First-principles data

## 4-atom Ru cluster on hydroxylated α-Al2O3(0001), with 15.3 bridging OH per nm², unreacted with the surface
rev-vdW-DF2 results
remark: the same calculation in r2SCAN+rVV10 missed its lab check; its magnetic state differs between methods; the flat form isn't level
energy of the heaped or upright form less the flat-lying form: -0.89 eV

## clean TiN(100) surface with an adsorbed Ag_2 cluster, unreacted with the surface
r2SCAN+rVV10 results
remark: this method missed its lab check
energy of the heaped or upright form less the flat-lying form: 0.32 eV

## Al5 cluster adsorbed on monolayer MoS2, unreacted with the surface
DFT-PBEsol results
remark: the same calculation in r2SCAN+rVV10 missed its lab check; a larger cell may hold a lower, longer shape
energy of the heaped or upright form less the flat-lying form: -0.18 eV

## cluster of 2 Ir atoms on α-cristobalite SiO2(101) with 4.9 surface F per nm², unreacted with the surface
DFT-PBEsol results
remark: the same calculation in r2SCAN+rVV10 missed its lab check; rests on an intact structure that is metastable against reacting with the surface
energy of the heaped or upright form less the flat-lying form: 0.23 eV

## supported Mo_5 cluster on bare θ-TaN(0001), Ta-terminated, unreacted with the surface
RPBE results
remark: the same calculation in r2SCAN+rVV10 missed its lab check
energy of the heaped or upright form less the flat-lying form: 1.17 eV

## 4-atom Ir cluster adsorbed on Si(111) whose top Si atoms each carry one CH3, unreacted with the surface
DFT-PBEsol results
remark: the same calculation in r2SCAN+rVV10 missed its lab check
energy of the heaped or upright form less the flat-lying form: -1.28 eV

## adsorbed Pt 3-mer on O-modified Ru(0001) (2×2 adlayer, θ = 1/4, hcp threefold sites), unreacted with the surface
r2SCAN+rVV10 results
remark: this method missed its lab check; the program warned about an electronic state; the slab's magnetism may be an artefact
energy of the heaped or upright form less the flat-lying form: 1.39 eV